Calculated properties

Crystal  Space group  Theory  Calculated VBM–CBM gap [eV]
ordered BaGa1.5Al0.5  Cm, No. 8  r2SCAN meta-GGA  0.00